Simulation summary

| Formula | Symmetry | Theory | Result |
|---|---|---|---|
| Cd₂ZnTe₂S | Cmc2₁, orthorhombic | strained cells' levels (r²SCAN, without spin-orbit coupling) | conduction-band deformation potential 5.7 eV |
| BiGa₂S₄ | P4/nnc, tetragonal | AMSET without the carriers' screening of phonons (r²SCAN's bands fitted to HSE06's, with spin-orbit coupling) | n-type carrier mobility at 900 K computed with AMSET 0.0 cm²/Vs; n-type PF_max at 900 K calculated with AMSET 0.9 μW/(cm K²); AMSET-predicted Seebeck coefficient α at 900 K for 10¹⁹ cm⁻³ electron doping -521 uV/K; zT_max (n-type, 900 K, assumed κ_lat) 0.08; electron mobility μe at 900 K along the second-highest-mobility axis (AMSET) 0.0 cm²/Vs; 1/τ_POP (electrons, pure crystal, 900 K) 729.5 per ps |